DFT results

Within r2SCAN meta-GGA, Ti3Cu3N (space group Fd-3m) is found to have a ΔE_f of -0.69 eV atom⁻¹.
Cs2NiI4 (space group Cmmm) was studied in r2SCAN+U+rVV10, where its ΔE_f equals -1.01 eV atom⁻¹.
Within r2SCAN meta-GGA, Mg2Ru5SiP2 (space group #127) is found to have a ΔE_f of -0.55 eV atom⁻¹.
Ba2Ag5Ga3 (space group #115) was studied in r2SCAN meta-GGA, where its ΔE_f equals -0.29 eV atom⁻¹.
La3Ga3Al (space group C2/m) was studied in r2SCAN meta-GGA, where its ΔE_f equals -0.67 eV atom⁻¹.
Eu6CrSi2S14 (space group P3) was studied in r2SCAN meta-GGA, where its ΔE_f equals -1.66 eV atom⁻¹.
Within r2SCAN meta-GGA, NiPt2Zn (space group #65) is found to have a ΔE_f of -0.38 eV atom⁻¹.
Ti13O22 (space group #2) was studied in r2SCAN+U, where its ΔE_f equals -3.19 eV atom⁻¹.